Calculated properties

formula	space group	functional	result
MoCrNb$_{4}$B$_{4}$	P4/m	HSE06 hybrid DFT	bulk modulus 284 GPa
C$_{4}$H$_{12}$Br$_{4}$FeAs	F-43m	HSE06+D3	largest spin moment on one atom 3.949 μB